rev-vdW-DF2 predicts that CH₃CHOH on PF₃-precovered Mo(110) (3.6 PF₃/nm²) (surface cell area 1.12 nm²) (remark: this method missed its lab check on clean surfaces) has a formation energy relative to CH₄(g), H₂O(g) and H₂(g) of 0.74 eV and an adsorption energy penalty vs. the clean surface (positive = weaker binding) of -0.24 eV. r²SCAN gives the Ga-O pair (Ga on Si's site and O off-centre on a vacant Ni site) in NiSi (space group Pnma) (MnP type structure, 96-site supercell) (remark: not checked against measurements; may include binding to the vacancy beside O) a binding energy of the lowest-energy configuration found (positive = attractive) of 0.185 eV. r²SCAN predicts that cubic PtAl₂ (space group Fm3̄m) (fluorite-type structure, uniaxial strain normal to (100), lateral lattice fixed) (remark: past the first instability in r2SCAN) has a σ_true at 45% tensile strain of 32.2 GPa, a σ_true at 48% tensile strain of 32.2 GPa, a σ_true at 51% tensile strain of 32.0 GPa, a σ_true at 54% tensile strain of 31.6 GPa and a σ_true at 57% tensile strain of 31.1 GPa. DD-r2SCAN predicts that Y on Hf's site next to a vacancy of O in monoclinic HfO2 (space group P21/c) (on the O site with 3 Hf neighbours at a mean 2.08 Å, net spin 1 μB at charge 0 and 0 μB at charge -1) (remark: the host also self-traps holes; such values missed their lab check) has a vertical PL energy, valence band hole captured by the defect at q = -1 of 4.08 eV and an E_opt (vertical), hole photoionization to the valence band from charge 0 of 5.97 eV. r²SCAN gives the Ga-S pair (GaAs–SAs) in zinc-blende GaAs (space group F4̄3m) (charge state -1) a Bader charge on a single Ga atom at 1.4 Å from the defect centre of 0.49 e, a Bader charge on a single Ga atom at 2.0 Å from the defect centre of -0.04 e, a Ga Bader charge averaged over 2 atoms of the type with the lower signed value among 2 types 3.1 Å from the defect center of 0.45 e, a mean Bader charge on the 2 Ga atoms in the higher-valued of 2 groups at 3.1 Å from the defect centre of 0.75 e, a q_Bader(As) averaged over 2 atoms 3.4 Å from the defect center of -0.66 e and a Ga QTAIM charge (single atom, 4.2 Å from the defect centre, lower-valued of 2 site types there) of 0.44 e. HSE06 on r2SCAN+rVV10 geometries predicts that zinc blende Zn0.67Mg0.33O with La on 12.5% of the cation sites and compensating vacancies on 6.25% of the cation sites (stress-free, one quasi-random Zn23Mg16La6O48 cell) (remark: this method missed its lab check) has a calculated band gap (counting any defect levels) of 3.53 eV. binary-encounter-Bethe (BEB) theory on G0W0 levels//ωB97X-D3(BJ) gives gaseous Mo(OMe)4 (name: tetramethoxomolybdenum) (remark: not checked against measurements; a ground state's spin is unsure) an electron-impact total ionization cross section (TICS) at 8 eV of 0.314 Å², an electron-impact total ionization cross section (TICS) at 10 eV of 0.777 Å², an electron-impact total ionization cross section (TICS) at 12 eV of 1.86 Å², an electron-impact total ionization cross section (TICS) at 15 eV of 4.21 Å², an electron-impact total ionization cross section (TICS) at 20 eV of 9.56 Å² and an electron-impact total ionization cross section (TICS) at 30 eV of 17.3 Å². RPBE//rev-vdW-DF2 predicts that splitting of CCHCH₂CCCHCHC* into CCH₂CHC* and CCHCHC* on the (211) face of rhodium with preadsorbed oxygen at 5.6 × 10¹⁴ cm⁻² (surface cell area 1.07 nm²) (remark: the surface itself rearranges; the layer rearranges into a higher form than its reference, and a lower one may exist; the barrier may be too high, as the path starts above the reactants' lowest state; the saddle has no imaginary mode on a rigid slab; the search may have missed a lower arrangement of the layer) has a forward activation barrier from the adsorbed reactant of 1.48 eV. PBE0-D3(BJ)/SMD//B3LYP-D4 gives neutral aqueous hydrolysis of SiF₃–OSi(OH)₃ (a cluster mimicking SiO₂) at the Si–O bond (1 M etchant, no further explicit water, associative path) (remark: this method missed its lab check) a relative free energy of the product complex (PC) at 25 °C, with the sum of the isolated reactants set to zero of 19.8 kJ/mol. r2SCAN on r2SCAN+rVV10 geometries gives a C atom (in C6H5CoO; bonded to O and Co, and to 3 Ni of the surface) of the adsorbed product of the step CoCp(CO)2 → Co(C5H5)(CO)* + CO* on bare Ni(111) (coverage 1.20 per nm²) (remark: the product may have lower forms) a ground-state partial charge on C from Bader analysis of 0.49 e, a Bader charge of C with the core hole (hole charge included) of -0.21 e and a Bader electrons gained by the adsorbate upon core-hole creation (overestimates the charge transfer) of 1.07. LAK on r2SCAN geometries gives an O atom (bonded to 1 In, 1 Ga and 1 Zn; 2.81 Å from the defect) at interstitial H (charge +1; as a hydroxyl; nearest metals In at 2.7 Å, In at 2.8 Å, Zn at 2.8 Å, Zn at 2.8 Å and Ga at 3.1 Å) in amorphous indium gallium zinc oxide with an atomic ratio of In:Ga:Zn = 2:1:3 (remark: such values missed their lab check; a learned potential made the glass; includes a lasting rearrangement of the glass) a ¹⁷O quadrupolar coupling constant C_Q of 5.04 MHz. transition-state theory with Eckart tunneling on PBE0-D3(BJ)//ωB97X-D3(BJ) predicts that the gas-phase protolysis SiHCl3 + HBr → SiBrCl3 + H2 (remark: the same calculation in ωB97M-V missed its lab check on rates) has a log10 of the high-pressure-limit rate constant (cm³ molecule⁻¹ s⁻¹) at 100 °C of -35.2, a log10 of the high-pressure-limit rate constant (cm³ molecule⁻¹ s⁻¹) at 200 °C of -30.5, a log10 of the high-pressure-limit rate constant (cm³ molecule⁻¹ s⁻¹) at 300 °C of -27.4 and a log10 of the high-pressure-limit rate constant (cm³ molecule⁻¹ s⁻¹) at 400 °C of -25.2. r²SCAN gives oxygen vacancy (V_O) in amorphous indium yttrium oxide with In:Y = 5:1 (averaged over sites, E_F = CBM, ½O₂ reference) (remark: a learned potential made the glass; not checked against measurements; some of its traps are shallow in r2SCAN, and may ionise in a larger cell; at some sites another trap is over 1 eV lower) a formation energy of the defect in the 0 charge state of 3.85 eV. r²SCAN predicts that a Sb substitutional on Al (SbAl) in cubic RuAl (space group Pm3̄m) has a partial charge on antimony from Bader analysis of 0.44 e, a μ(Sb) of 0 Bohr magnetons, a d_min(Sb-Ru) of 2.61 Å and a d_min(Sb-Al) of 3.04 Å. r2SCAN+rVV10 gives the etch step Br2(g) → Br (on a further Ge and a further Ge) + Br (on a further H), with the surface's Ge-Ge and Ge-H parted, which frees HBr (the first reaction of Br2 near the Ge-Ge back bond of (*Ge)(*GeH)2GeH) on H/Ge(110) at a coverage of one H on every top-layer Ge atom (1.36 nm² surface cell) (remark: its k-points omit Γ, so the gap may be too wide) an energy of the highest occupied state of the initial slab, referenced to vacuum of -4.97 eV and a pre-reaction lowest unoccupied energy level of the slab with respect to vacuum of -2.84 eV. DD-r2SCAN gives the Mg-H pair (Mg_Al–Hᵢ) in sapphire (Al₂O₃) (spin magnetic moments of 1 and 0 μB in charge states +1 and 0, respectively, metastable in charge state +1) (remark: one charge is never the lowest (negative U); such values missed their lab check) an effective mode energy in charge state +1, one-dimensional +1/0 configuration coordinate of 54 meV, a reorganisation energy λ for q = 0, starting at the q = +1 equilibrium geometry of 1.89 eV, a dimensionless Huang–Rhys coupling constant S for the defect relaxing in charge state 0 from its charge +1 geometry of 28, an effective mode energy in charge state 0, one-dimensional +1/0 configuration coordinate of 60 meV and an emission FWHM at 0 K for electron capture in charge state +1 of 0.82 eV. HSE06 on r2SCAN geometries gives an H atom (of a hydroxyl; nearest O at 0.979 and 2.63 Å; its O has Ga at 1.90 Å (which has 4 O), Zn at 2.20 Å (4 O), In at 2.34 Å (6 O); H at 1.88 Å) at two interstitial H from a split H2 (charge 0; as one H on metal and a hydroxyl; the metals nearest to either H are Zn at 1.6 Å, Zn at 1.9 Å, Ga at 2.3 Å, Zn at 2.5 Å and In at 2.7 Å) in amorphous indium gallium zinc oxide with an atomic ratio of In:Ga:Zn = 3:1:2 (remark: such values missed their lab check, which had only other elements; a learned potential made the glass; includes a lasting rearrangement of the glass) a quadrupolar coupling C_Q(²H) of 0.261 MHz and an asymmetry parameter η of the electric field gradient tensor of 0.03. r²SCAN predicts that a Zn atom (bonded to 5 O at 1.93 to 2.22 Å) in amorphous indium-zinc oxide (1:2 In:Zn) (defect-free quenched configuration #3) (remark: such values missed their lab check; a learned potential made the glass) has a C_Q (e²qQ/h) of ⁶⁷Zn of -30.3 MHz and an asymmetry parameter η of the electric field gradient tensor of 0.43. LDA predicts that polar o-Hf₀.₅Zr₀.₅O₂ with 6.25% of the cations replaced by Ba and 3.12% of the O sites left vacant as compensation (film orientation (111), biaxial strain -2%, one Hf₁₅Zr₁₅Ba₂O₆₂ SQS, switching path: uniform, via Pbcm, oxygen through the cation planes) (remark: the same calculation in r2SCAN+rVV10 missed its lab check; real films switch at far lower fields) has an E_c,int from the path's maximum slope, forward direction of 15.9 MV/cm and an E_c,int from the path's maximum slope, backward direction of 17.7 MV/cm. LDA predicts that anatase TiO₂:In,Sb (1 In and 1 Sb at Ti sites, 16-formula-unit cell) (most stable configuration found, fully relaxed cell) (remark: the same calculation in r2SCAN+rVV10 missed its lab check; the rutile cell can't hold a distortion that may lower it; these methods wrongly put other TiO2 phases below rutile) has an energy difference ΔE relative to the rutile structure of 4.4 meV per formula unit. HSE06 predicts that Ca on Al's site next to Mg on Al's site in wurtzite AlN (space group P63mc) (charge -1, spin 1/2, about Cs symmetry) has a total spin population on the Al atoms of 0.00 electrons, a total spin population on the Ca atoms of 0.05 electrons, a total spin population on the Mg atoms of 0.00 electrons and a total spin population on the N atoms of 0.95 electrons. r²SCAN gives the N-Li pair (N_O–Liᵢ) in wurtzite ZnO (space group P6₃mc) (charge 0, Cs symmetry, local vibrational mode: the highest of 6, shared by the defect's Li and N) a fraction of the mode's kinetic energy localized on the defect's N atom of 0.61, a fraction of the mode's kinetic energy localized on the defect's Li atom of 0.28, a fraction of the mode's kinetic energy on a Zn atom 1.94 Å from the defect's N atom of 0.02 and an angle between the c axis and the displacement of the defect N atom of 74 degrees. RPBE gives missing O atom near the interface of a GeO₂ film on Ge(001) (1.9 Å into the amorphous GeO2 from interface 1, total charge 0, reaction: Ge-Ge + H2O → Ge-OH + H-Ge) (remark: one path at one site in one model; may include a change elsewhere in the stack; not checked against measurements) a forward barrier height of 1.57 eV. HSE06 on r2SCAN geometries predicts that an In atom (bonded to 6 O; 2.61 Å from the defect) at interstitial H (charge -1; as a hydroxyl; nearest metals In at 2.5 Å, In at 2.6 Å, In at 2.6 Å, In at 2.8 Å and In at 2.9 Å) in amorphous indium-zinc oxide (5:1 In:Zn) (remark: such values missed their lab check, which had only other elements; a learned potential made the glass; it may ionize in a larger cell; metals trap two of the electrons, and in HSE06 such forms are almost never as stable as charge +1) has a ¹¹⁵In quadrupole coupling C_Q (eQV_zz/h) of -125 MHz.